Calculated properties

Q: What does r2SCAN+rVV10 give for Sn₂TeS₂ in Ama2?
A: The phonon mean free path at which the normalized cumulative κL reaches 0.5 (BTE with r2SCAN, T = 300 K) is 3.6 nm and the relative weight of four-phonon processes in the scattering of heat-conducting phonons at room temperature (r2SCAN Boltzmann transport) is 16.4 %.

Q: What does r2SCAN+rVV10, Reuss's bound at 300 K give for the Tm-In compound Tm₁₃In₂ in C2/m?
A: The r2SCAN Reuss-averaged bulk modulus at room temperature is 48.7 GPa.

Task: estimate the r2SCAN+U result for Fe(SeO3)F in P21/c.
Answer: shear modulus of elasticity 36 GPa and modulus of elasticity in tension 93 GPa

Q: What does r2SCAN+rVV10 give for magnesium thioaluminate (MgAl₂S₄) in P3̄m1?
A: The density is 2.39 g/cc, the energy relative to the most stable decomposition products is 36 meV atom⁻¹ and the crystal binding energy relative to isolated atoms is 4.46 eV atom⁻¹.